First-principles data

| formula | space group | system | method | energy of formation [eV] |
|---|---|---|---|---|
| MgCdSn4O6 | Cm | neutral O vacancy (next to 1 Mg and 3 Sn), 36-atom cell, from the pure elements | r²SCAN+D3(BJ) | 4.67 |